Computed values

At the hybrid DFT (HSE06) level, In-doped wurtzite Zn₀.₆₇Mg₀.₃₃O with In on 8.33% of cation sites and charge-compensating vacancies on 4.17% of cation sites (stress-free, one quasi-random Zn26Mg16In4O48 cell) (remark: the same calculation in r2SCAN+rVV10 missed its lab check) shows an ε_∞,⊥ of 3.34 and a high-frequency dielectric constant parallel to the c axis of 3.41.
According to hybrid DFT (HSE06), wurtzite GaN with Dy on 8.33% of the cation sites (stress-free, one quasi-random Ga44Dy4N48 cell) (remark: the same calculation in r2SCAN+rVV10 missed its lab check) has an ε_∞,⊥ of 5.27 and a high-frequency dielectric constant parallel to the c axis of 5.40.
At the DFT (r2SCAN) level, La-substituted wurtzite Al₀.₆₇Sc₀.₃₃N (12.5% cation-site substitution) (stress-free, one quasi-random Al26Sc16La6N48 cell) (remark: the same calculation in r2SCAN+rVV10 missed its lab check) shows an ε_∞,⊥ of 5.59 and a high-frequency dielectric constant parallel to the c axis of 5.74.
At the DFT (r2SCAN) level, Sc-substituted wurtzite GaN (33.3% cation-site substitution) ((0001) film at -3% biaxial strain, one quasi-random Ga32Sc16N48 cell) (remark: the same calculation in r2SCAN+rVV10 missed its lab check) shows an ε_∞,⊥ of 5.66 and a high-frequency dielectric constant parallel to the c axis of 5.88.
At the hybrid DFT (HSE06) level, wurtzite Al0.75Sc0.25N with Gd on 12.5% of the cation sites (stress-free, one quasi-random Al30Sc12Gd6N48 cell) (remark: the same calculation in r2SCAN+rVV10 missed its lab check) shows an ε_∞,⊥ of 4.95 and a high-frequency dielectric constant parallel to the c axis of 5.15.
According to DFT (LDA), Al-doped wurtzite ZnO with Al on 8.33% of cation sites and charge-compensating vacancies on 4.17% of cation sites (stress-free, one quasi-random Zn42Al4O48 cell) (remark: the same calculation in r2SCAN+rVV10 missed its lab check) has an ε_∞,⊥ of 4.54 and a high-frequency dielectric constant parallel to the c axis of 4.63.
According to r2SCAN+rVV10, Sr-Ge co-doped wurtzite GaN with 8.33% Sr and 8.33% Ge on the cation sites (stress-free, one quasi-random Ga40Sr4Ge4N48 cell) (remark: this method missed its lab check) has an ε_∞,⊥ of 5.67 and a high-frequency dielectric constant parallel to the c axis of 5.83.
According to r2SCAN+rVV10, Ca-Si co-doped wurtzite GaN with 16.7% Ca and 16.7% Si on the cation sites ((0001) film at +2% biaxial strain, one quasi-random Ga32Ca8Si8N48 cell) (remark: this method missed its lab check) has an ε_∞,⊥ of 5.47 and a high-frequency dielectric constant parallel to the c axis of 5.45.
At the DFT (PBEsol) level, Zn-Sn co-doped wurtzite AlN with 4.17% Zn and 4.17% Sn on the cation sites (stress-free, one quasi-random Al44Zn2Sn2N48 cell) (remark: the same calculation in r2SCAN+rVV10 missed its lab check) shows an ε_∞,⊥ of 4.74 and a high-frequency dielectric constant parallel to the c axis of 4.98.
According to r2SCAN+rVV10, Sc-substituted wurtzite GaN (16.7% cation-site substitution) ((0001) film at -2% biaxial strain, one quasi-random Ga40Sc8N48 cell) (remark: this method missed its lab check) has an ε_∞,⊥ of 5.49 and a high-frequency dielectric constant parallel to the c axis of 5.75.
According to DFT (r2SCAN), Zn-Hf co-doped wurtzite AlN with 8.33% Zn and 8.33% Hf on the cation sites ((0001) film at -3% biaxial strain, one quasi-random Al40Zn4Hf4N48 cell) (remark: the same calculation in r2SCAN+rVV10 missed its lab check) has an ε_∞,⊥ of 4.56 and a high-frequency dielectric constant parallel to the c axis of 4.89.
According to DFT (LDA), Mg-Zr co-doped wurtzite AlN with 4.17% Mg and 4.17% Zr on the cation sites (stress-free, one quasi-random Al44Mg2Zr2N48 cell) (remark: the same calculation in r2SCAN+rVV10 missed its lab check) has an ε_∞,⊥ of 4.65 and a high-frequency dielectric constant parallel to the c axis of 4.90.
According to hybrid DFT (HSE06), Cr-substituted wurtzite AlN (8.33% cation-site substitution) (stress-free, one quasi-random Al44Cr4N48 cell) (remark: the same calculation in r2SCAN+rVV10 missed its lab check) has an ε_∞,⊥ of 4.44 and a high-frequency dielectric constant parallel to the c axis of 4.69.
At the DFT (LDA) level, Zn-Ti co-doped wurtzite AlN with 16.7% Zn and 16.7% Ti on the cation sites ((0001) film at +2% biaxial strain, one quasi-random Al32Zn8Ti8N48 cell) (remark: the same calculation in r2SCAN+rVV10 missed its lab check) shows an ε_∞,⊥ of 5.78 and a high-frequency dielectric constant parallel to the c axis of 6.19.
According to DFT (r2SCAN), Mg-substituted wurtzite ZnO (66.7% cation-site substitution) ((0001) film at -3% biaxial strain, one quasi-random Mg32Zn16O48 cell) (remark: the same calculation in r2SCAN+rVV10 missed its lab check) has an ε_∞,⊥ of 3.14 and a high-frequency dielectric constant parallel to the c axis of 3.24.
According to hybrid DFT (HSE06), Mg-Mo co-doped wurtzite GaN with 6.25% Mg and 2.08% Mo on the cation sites (stress-free, one quasi-random Ga44Mg3MoN48 cell) (remark: the same calculation in r2SCAN+rVV10 missed its lab check) has an ε_∞,⊥ of 5.20 and a high-frequency dielectric constant parallel to the c axis of 5.37.
At the DFT (PBEsol) level, Zn-Zr co-doped wurtzite AlN with 8.33% Zn and 8.33% Zr on the cation sites (stress-free, one quasi-random Al40Zn4Zr4N48 cell) (remark: the same calculation in r2SCAN+rVV10 missed its lab check) shows an ε_∞,⊥ of 5.12 and a high-frequency dielectric constant parallel to the c axis of 5.46.
According to hybrid DFT (HSE06), wurtzite-type AlN with lanthanum on 16.7% of the cation sites, segregated to every second (0001) plane (stress-free, Al40La8N48 cell) (remark: the same calculation in r2SCAN+rVV10 missed its lab check) has an ε_∞,⊥ of 5.01 and a high-frequency dielectric constant parallel to the c axis of 4.90.
At the r2SCAN+rVV10 level, wurtzite Al0.67Sc0.33N with B on 16.7% of the cation sites ((0001) film at +1% biaxial strain, one quasi-random Al24Sc16B8N48 cell) (remark: this method missed its lab check) shows an ε_∞,⊥ of 5.29 and a high-frequency dielectric constant parallel to the c axis of 5.41.
According to DFT (PBEsol), Hf-doped wurtzite AlN with Hf on 6.25% of cation sites and charge-compensating vacancies on 2.08% of cation sites ((0001) film at +1% biaxial strain, one quasi-random Al44Hf3N48 cell) (remark: the same calculation in r2SCAN+rVV10 missed its lab check) has an ε_∞,⊥ of 4.80 and a high-frequency dielectric constant parallel to the c axis of 5.03.
At the r2SCAN+rVV10 level, wurtzite AlN with Ca on 8.33% of the cation sites and Zr on 8.33% of the cation sites ((0001) film at -1% biaxial strain, one quasi-random Al40Ca4Zr4N48 cell) (remark: this method missed its lab check) shows an ε_∞,⊥ of 4.67 and a high-frequency dielectric constant parallel to the c axis of 4.90.
At the DFT (r2SCAN) level, Mg-Si co-doped wurtzite GaN with 16.7% Mg and 16.7% Si on the cation sites ((0001) film at +2% biaxial strain, one quasi-random Ga32Mg8Si8N48 cell) (remark: the same calculation in r2SCAN+rVV10 missed its lab check) shows an ε_∞,⊥ of 5.15 and a high-frequency dielectric constant parallel to the c axis of 5.20.
According to r2SCAN+rVV10, Ca-substituted wurtzite ZnO (16.7% cation-site substitution) (stress-free, one quasi-random Zn40Ca8O48 cell) (remark: this method missed its lab check) has an ε_∞,⊥ of 4.06 and a high-frequency dielectric constant parallel to the c axis of 4.10.
At the DFT (PBEsol) level, Ca-substituted wurtzite ZnO (8.33% cation-site substitution) ((0001) film at -1% biaxial strain, one quasi-random Zn44Ca4O48 cell) (remark: the same calculation in r2SCAN+rVV10 missed its lab check) shows an ε_∞,⊥ of 4.85 and a high-frequency dielectric constant parallel to the c axis of 4.97.
According to DFT (LDA), Be-substituted wurtzite ZnO (8.33% cation-site substitution) ((0001) film at 0% biaxial strain, one quasi-random Zn44Be4O48 cell) (remark: the same calculation in r2SCAN+rVV10 missed its lab check) has an ε_∞,⊥ of 4.67 and a high-frequency dielectric constant parallel to the c axis of 4.76.
At the DFT (PBEsol) level, Y-doped wurtzite AlN (16.7% of cations replaced), dopants in full columns along [0001] (stress-free, Al40Y8N48 cell) (remark: the same calculation in r2SCAN+rVV10 missed its lab check) shows an ε_∞,⊥ of 5.16 and a high-frequency dielectric constant parallel to the c axis of 5.21.
According to DFT (PBEsol), Zn-Ta co-doped wurtzite GaN with 8.33% Zn and 4.17% Ta on the cation sites (stress-free, one quasi-random Ga42Zn4Ta2N48 cell) (remark: the same calculation in r2SCAN+rVV10 missed its lab check) has an ε_∞,⊥ of 6.11 and a high-frequency dielectric constant parallel to the c axis of 6.31.
According to DFT (PBEsol), wurtzite GaN with B on 25% of the cation sites (stress-free, one quasi-random Ga36B12N48 cell) (remark: the same calculation in r2SCAN+rVV10 missed its lab check) has an ε_∞,⊥ of 5.71 and a high-frequency dielectric constant parallel to the c axis of 5.98.
According to DFT (PBEsol), Mg-Si co-doped wurtzite AlN with 8.33% Mg and 8.33% Si on the cation sites ((0001) film at +2% biaxial strain, one quasi-random Al40Mg4Si4N48 cell) (remark: the same calculation in r2SCAN+rVV10 missed its lab check) has an ε_∞,⊥ of 4.64 and a high-frequency dielectric constant parallel to the c axis of 4.85.
According to DFT (LDA), wurtzite AlN with Gd on 8.33% of the cation sites ((0001) film at -2% biaxial strain, one quasi-random Al44Gd4N48 cell) (remark: the same calculation in r2SCAN+rVV10 missed its lab check) has an ε_∞,⊥ of 4.82 and a high-frequency dielectric constant parallel to the c axis of 5.03.
At the DFT (LDA) level, Be-Sn co-doped wurtzite AlN with 25% Be and 25% Sn on the cation sites (stress-free, one quasi-random Al24Be12Sn12N48 cell) (remark: the same calculation in r2SCAN+rVV10 missed its lab check) shows an ε_∞,⊥ of 5.53 and a high-frequency dielectric constant parallel to the c axis of 5.75.
At the r2SCAN+rVV10 level, Ga-substituted wurtzite Al₀.₇₅Sc₀.₂₅N (16.7% cation-site substitution) ((0001) film at -3% biaxial strain, one quasi-random Al28Sc12Ga8N48 cell) (remark: this method missed its lab check) shows an ε_∞,⊥ of 4.94 and a high-frequency dielectric constant parallel to the c axis of 5.16.